With r2SCAN, we obtain for the (211) surface of Dy2O3 (Pbcn) a γ_surf of 1.37 J m⁻².

Calculations on the monoclinic O2 Ti1(101) surface (P2_1/m, No. 11) with r2SCAN (remark: perhaps lowered by a distortion) yield a γ_surf of 0.46 J m⁻². In the lab, O2 Ti1 (rutile, P42/mnm) shows a mean surface energy of 2.2 J/m² (calorimetry).

Calculations on the tetragonal Ag16 B8 Ga7 O32 Tl1(110) surface (I-4, No. 82) with r2SCAN yield a γ_surf of 0.66 J m⁻².

With r2SCAN, we obtain for the monoclinic O8 Te1 Zr3(100) surface (P2_1/c, No. 14) a γ_surf of 0.09 J m⁻².

Calculations on the rhombohedral Br1 In1 S1(01-18) surface (R3m, No. 160) with r2SCAN+rVV10 (remark: may be polar) yield a γ_surf of 0.40 J m⁻².

Calculations on the orthorhombic Co4 Ge6 Mn3(110) surface (Cmm2, No. 35) with RPBE yield a γ_surf of 1.16 J m⁻².

Calculations on the orthorhombic Al3 Ge2 Ru1(110) surface (Pbcn, No. 60) with r2SCAN yield a γ_surf of 1.21 J m⁻².

With r2SCAN, we obtain for the cubic Co2 Mg3(110) surface (P4_132, No. 213) a γ_surf of 1.14 J m⁻².

With r2SCAN, we obtain for the tetragonal Nb5 S4(120) surface (I4/m, No. 87) (remark: perhaps lowered by a distortion) a γ_surf of 1.06 J m⁻².

With r2SCAN, we obtain for the cubic Ba2 In1 Nb1 O6(311) surface (Fm-3m, No. 225) a γ_surf of 1.25 J m⁻².

With r2SCAN, we obtain for the cubic Ba1 Cu4 La3 O12(111) surface (Im-3, No. 204) a γ_surf of 1.41 J m⁻².

With r2SCAN, we obtain for the (201) surface of TbNi2P (Pnma) (no spin) a γ_surf of 1.29 J m⁻².

Calculations on the rhombohedral La1 O3 Y1(01-12) surface (R-3, No. 148) with r2SCAN yield a γ_surf of 1.02 J m⁻².

Calculations on the (111) surface of Hf7RuO16 (P1) with r2SCAN yield a γ_surf of 1.32 J m⁻².

With r2SCAN, we obtain for the triclinic Ca4 Ga2 O12 Pa1 Ta1(001) surface (P-1, No. 2) a γ_surf of 0.98 J m⁻².

Calculations on the triclinic Au1 Cd16 Ge8 P31 Si8(101) surface (P1, No. 1) with r2SCAN yield a γ_surf of 0.75 J m⁻².

Calculations on the (100) surface of Fe3Al4 (C2/m) with r2SCAN yield a γ_surf of 1.95 J m⁻².

Calculations on the trigonal Hf9 N12 Rb2(0001) surface (P31m, No. 157) with r2SCAN yield a γ_surf of 0.27 J m⁻².

With r2SCAN+rVV10, we obtain for the (101) surface of LiSn2Te3 (P4/mmm) (remark: perhaps lowered by a distortion) a γ_surf of 0.35 J m⁻².

With r2SCAN, we obtain for the (100) surface of LiSrLa3ZnSb2O12 (P21) a γ_surf of 1.24 J m⁻².

With r2SCAN, we obtain for the tetragonal Ag32 F40 Li7 Tl1(101) surface (P4, No. 75) (remark: may be polar) a γ_surf of 0.50 J m⁻².

With r2SCAN, we obtain for the rhombohedral Ga10 Ni3 Pd2(01-15) surface (R-3m, No. 166) (ISPIN = 1) a γ_surf of 1.07 J m⁻².

With r2SCAN, we obtain for the (10-10) surface of CaCu5-type LaNi5 (P6/mmm) a γ_surf of 1.84 J m⁻².

With r2SCAN, we obtain for the (0001) surface of SrAg35 (P-6m2) a γ_surf of 0.76 J m⁻².

With r2SCAN, we obtain for the rhombohedral Al1 Cr1 O3(0001) surface (R3c, No. 161) (remark: may be polar) a γ_surf of 1.86 J m⁻².

With r2SCAN, we obtain for the (411) surface of Mg13Cd4Al12 (I-43m) a γ_surf of 0.76 J m⁻².

With r2SCAN+rVV10, we obtain for the tetragonal Cs1 Pd2 Sb2(103) surface (I4/mmm, No. 139) (remark: perhaps lowered by a distortion) a γ_surf of 0.43 J m⁻².

Calculations on the tetragonal Ca1 Mg1 Te2(110) surface (I-42d, No. 122) with r2SCAN+rVV10 yield a γ_surf of 0.41 J m⁻².

Calculations on the rhombohedral Ga1 In1 Se3(10-17) surface (R3m, No. 160) with r2SCAN+rVV10 (remark: may be polar) yield a γ_surf of 0.50 J m⁻².

With r2SCAN, we obtain for the hexagonal Ga15 Ho8 Sb1(0001) surface (P-6m2, No. 187) a γ_surf of 1.46 J m⁻².

With r2SCAN, we obtain for the monoclinic B5 O10 Tl1 Zn1(10-1) surface (P2_1/c, No. 14) a γ_surf of 0.87 J m⁻².

Calculations on the rhombohedral Cu8 Y1(10-11) surface (R-3m, No. 166) with r2SCAN yield a γ_surf of 1.50 J m⁻².